GFN1-xTB (tight binding) run on Ti4CN3 (space group Cmmm), +3.6% uniaxial strain along [001] finished: strain energy per atom = 10.76 meV atom⁻¹, uniaxial normal stress (compression negative) = 9.402 GPa
PET-OMat-S (machine-learned potential) run on bcc Fe (space group Im-3m), +4.5% biaxial strain in the (111) plane finished: strain energy per atom = 41.01 meV atom⁻¹, average in-plane normal stress (+ tensile, − compressive) = 12.71 GPa
PET-MAD-S 1.6 (machine-learned potential) run on SiGe2N4 (space group P2_1/m, monoclinic), +4.5% [001]/[010] shear strain finished: strain energy per atom = 6.105 meV atom⁻¹, shear stress τ = 3.743 GPa
PET-OMAD-S (machine-learned potential) run on berthierite (FeSb2S4), under biaxial strain of +1.2% in the (001) plane finished: strain energy per atom = 1.927 meV atom⁻¹, average in-plane normal stress (+ tensile, − compressive) = 1.301 GPa
PET-MAD-S 1.6 (machine-learned potential) run on GeBi2Te4, sheet, +1.6% uniaxial strain in its plane, at right angles to a shortest lattice vector, other dimensions held finished: strain energy per atom = 1.365 meV atom⁻¹, uniaxial stress as force per unit width (positive for tension) = 1.167 N/m
PET-OMat-S (machine-learned potential) run on cesium dihydrogen phosphate (CsH2PO4) (space group P2_1, monoclinic), under biaxial strain of -2.4% in the (001) plane finished: strain energy per atom = 3.470 meV atom⁻¹, average in-plane normal stress (+ tensile, − compressive) = -1.571 GPa
PET-MAD-S 1.6+D3(BJ) (machine-learned potential) run on ordered Sn0.5Ge0.5S0.5Se1.5 (space group P3m1, trigonal), [1-100] axis strained uniaxially by +1% finished: strain energy per atom = 0.652 meV atom⁻¹, uniaxial normal stress (compression negative) = 0.823 GPa
PET-OMAD-S (machine-learned potential) run on perovskite barium zirconium sulfide, under biaxial strain of +3% in the (100) plane finished: strain energy per atom = 10.40 meV atom⁻¹, average in-plane normal stress (+ tensile, − compressive) = 2.312 GPa